| Crystal | Symmetry | Case | Functional | Remark | Result |
|---|---|---|---|---|---|
| HfV6Mn2 | C2/m | - | r²SCAN | - | volume per atom 13.4 Å3/atom |
| AlB2-type HfB2 | - | +1% uniaxial strain parallel to [0001] | r²SCAN | - | frequency of the lowest Γ-point optical mode (negative values denote imaginary frequencies) 440.4 cm^-1 |
| Ti3S | P6322 | - | r²SCAN | - | polycrystalline shear modulus in the Voigt-Reuss-Hill approximation 28.82 GPa; isotropic Young's modulus in the Voigt–Reuss–Hill (VRH) scheme 80.36 GPa; elastic stiffness coefficient c11 171.3 GPa; elastic stiffness coefficient c12 108.7 GPa; elastic stiffness coefficient c13 102.2 GPa; elastic stiffness coefficient c33 168.8 GPa |
| ZrTa2Sr3O9 | P-3m1 | - | HSE | - | electronic density of states near the Fermi level (within about 0.4 eV) 0.185 states/eV per atom; polycrystalline shear modulus in the Voigt-Reuss-Hill approximation 82.83 GPa; isotropic Young's modulus in the Voigt–Reuss–Hill (VRH) scheme 216.8 GPa; elastic stiffness coefficient c11 293.2 GPa; elastic stiffness coefficient c12 125.2 GPa; elastic stiffness coefficient c13 149.9 GPa |
| Pd4RhSc5 | P4/mmm | +1% isotropic strain within the (100) plane | r²SCAN | - | volume per atom 17.9 Å3/atom |
| S | I4/mmm | at 1 GPa | r²SCAN+rVV10 | - | electronic density of states near the Fermi level (within about 0.2 eV) 0.305 states/eV per atom; average band velocity magnitude at E_F 9.390 10⁵ m/s |
| ordered Mo0.5W0.5N2 | P-6m2 | +3% isotropic strain within the (11-20) plane | HSE | doubtful: two programs disagree under PBEsol | conduction-band effective mass 0.45 m_e |
| Bi2Te3 | - | 2D form | GGA-PBEsol | - | theoretical smallest direct gap 1.165 eV |
| C3H3IN2O3 | P21/m | - | DFT-LDA | - | theoretical energy gap 2.70 eV |
| La2MgBaO5 | Immm | - | GGA-PBEsol | without LO-TO splitting | highest-frequency Γ mode without LO–TO splitting 721 cm^-1 |
| V6CO2 | P-31m | - | r²SCAN+rVV10 | - | volume per atom 10.5 Å3/atom |
| BSiAsN4 | R3 | at the lattice parameters of BSiPN4 | HSE | - | theoretical smallest direct gap 6.322 eV |